Computed values

Calculations on BuNH2 adsorbed on Co(0001), with a full layer of H in fcc hollows (coverage 1.19 per nm², intact) with rev-vdW-DF2 (remark: not checked against measurements) yield an E_slab+ads − E_slab − E_ads,free of -0.50 eV.
With r2SCAN+rVV10//rev-vdW-DF2, we obtain for CH3CH2I adsorbed on the Cu(111) surface (remark: the same calculation in rev-vdW-DF2 missed its lab check) a chemisorption or physisorption energy (negative if bound) of -0.88 eV and an E_f [CH4(g)/HI(g)/H2(g) reference] of 0.51 eV.
Calculations on Ru(dmbd)(CO)3 adsorbed on Ru(0001) precovered with 0.6 dmbd per nm² (1.59 nm² cell, dmbd: 2,3-dimethylbutadiene) with RPBE//rev-vdW-DF2 (remark: the same calculation in rev-vdW-DF2 missed its lab check on clean surfaces; a ligand is bound by another atom than usual) yield a chemisorption or physisorption energy (negative if bound) of -0.81 eV.
Calculations on Zr(MeCp)2Me(OMe) adsorbed on α-cristobalite SiO2(101) with 4.9 single silanols per nm² (coverage 0.61 per nm², intact) with rev-vdW-DF2//r2SCAN+rVV10 (remark: the same calculation in r2SCAN+rVV10 missed its lab check) yield an E_slab+ads − E_slab − E_ads,free of -1.00 eV.
With CCSD(T)-corrected RPA+rSE//r2SCAN+rVV10, we obtain for NH3 adsorbed on Si(111), with one CH3 on each top Si atom (coverage 0.87 per nm², intact) (remark: not checked against measurements) an E_slab+ads − E_slab − E_ads,free of -0.11 eV.
Calculations on SiH3(NMe2) adsorbed on hydroxylated monoclinic HfO2(-111), with 2.3 terminal OH, 2.3 bridging OH and 2.3 H2O per nm² (coverage 0.76 per nm², intact) with HSE06-D3//r2SCAN+rVV10 (remark: not checked against measurements) yield an E_slab+ads − E_slab − E_ads,free of -1.15 eV.
Calculations on H* on clean TiC(100) (coverage of 0.82 nm⁻²) with rev-vdW-DF2 (remark: the same calculation in r2SCAN+rVV10 missed its lab check) yield an E_slab+ads − E_slab − E_ads,free of -2.83 eV and an E(adsorbate/surface) − E(surface) − ½E(H2) of -0.40 eV.
With optB88-vdW//rev-vdW-DF2, we obtain for Si-terminated IrSi(011) slab (axes b < a < c) carrying adsorbed IrF4 (remark: the same calculation in rev-vdW-DF2 missed its lab check; some starts fell apart, so it may be short-lived) a chemisorption or physisorption energy (negative if bound) of -4.65 eV and a formation energy E_f with respect to solid iridium and gaseous HF and H2 of -0.20 eV.